## Au3Ba2Ge (space group Pmm2, No. 25)
r²SCAN results
lattice constant a: 4.419 Å
lattice constant b: 4.707 Å
lattice constant c: 8.120 Å

## La5S8Y3 (space group R-3m, No. 166)
r²SCAN results
lattice constant a: 8.072 Å
lattice constant c: 20.25 Å

## Pd2Ta (space group Immm, No. 71), Co replacing Pd, 1/18 substitution
r²SCAN results
lattice constant a: 2.900 Å
lattice constant b: 3.780 Å
lattice constant c: 8.439 Å
mean distance from the doped site to its 12 nearest neighbours: 2.761 Å
change in volume per atom: -0.753 %

## MgCd3Te4 (space group Amm2)
r²SCAN results
lattice constant a: 4.626 Å
lattice constant b: 9.243 Å
lattice constant c: 13.05 Å